O vacancy with added 2 F near the interface of amorphous Al2O3 on SnO(001), d$_{int}$ = 1.1 Å (in a-Al$_{2}$O$_{3}$, from interface #1) by r²SCAN+rVV10 (remark: one site in one model; not checked against measurements) => passivation reaction energy (negative if exothermic) exchanging atoms with F2 molecules (Fermi level at mid-gap of SnO) -11.27 eV, passivation reaction energy (negative if exothermic) from 2 HF, releasing H2 (Fermi level at mid-gap of SnO) -5.64 eV
N_O + F near the interface of amorphous HfO$_{2}$ on amorphous In$_{2}$O$_{3}$, d$_{int}$ = 5.5 Å (in a-In$_{2}$O$_{3}$, from interface #1) by r²SCAN (remark: one site in one model; includes a wider rearrangement of the stack; an unsure charge correction; its depth differs with its charge; not checked against measurements) => passivation reaction energy (negative if exothermic) exchanging atoms with F2 molecules (Fermi level at mid-gap of amorphous In2O3) -3.05 eV, passivation reaction energy (negative if exothermic) from HF, releasing 1/2 H2 (Fermi level at mid-gap of amorphous In2O3) -0.23 eV